DFT results

Within DFT-HSE06, the Si–Ti complex (SiC–TiSi) in 4H-SiC (4H polytype, charge +1, spin 1/2, on the quasi-cubic site of C and the quasi-cubic site of Si, about C3v symmetry, nucleus: Si with 4 C at 1.88 to 2.00 Å, 6.66 Å from the atom with the most spin) (remark: the isotropic part lacks core polarization) is found to have a ²⁹Si isotropic hyperfine coupling constant of -16.9 MHz and a ²⁹Si anisotropic HFCC A_aniso (A∥ = A_iso + 2A_aniso) of -2.69 MHz.

The Au–Fe complex (Au_Si–Feᵢ) in Si (charge 0, spin 3/2, about Cs symmetry, nucleus: Si with 3 Si at 2.33 to 2.34 Å, 1 Au at 2.42 Å and 1 Fe at 2.91 Å, 2.91 Å from the atom with the most spin) was studied in DFT-HSE06 (remark: the isotropic part lacks core polarization), where its ²⁹Si isotropic hyperfine coupling constant equals -18.2 MHz and its ²⁹Si anisotropic HFCC A_aniso (A∥ = A_iso + 2A_aniso) equals -1.18 MHz.

Within DFT-HSE06, the C–Ti complex (CSi–TiSi) in beta-Si₃N₄ (charge -1, spin 1/2, about Cs symmetry, nucleus: Si with 4 N at 1.68 to 1.76 Å, 3.01 Å from the atom with the most spin, mean of 2 alike) (remark: the isotropic part lacks core polarization) is found to have a ²⁹Si isotropic hyperfine coupling constant of -8.94 MHz and a ²⁹Si anisotropic HFCC A_aniso (A∥ = A_iso + 2A_aniso) of 0.42 MHz.

Within DD-PBE0 on HSE06 geometries, Al on Si's site next to Ti on Hf's site in HfSiO4 (space group I41/amd) (charge 0, spin 1/2, about Cs symmetry, nucleus: Si with 4 O at 1.63 Å, 3.19 Å from the atom with the most spin) (remark: the isotropic part lacks core polarization) is found to have a ²⁹Si isotropic hyperfine coupling constant of 1.96 MHz and a ²⁹Si anisotropic HFCC A_aniso (A∥ = A_iso + 2A_aniso) of -0.36 MHz.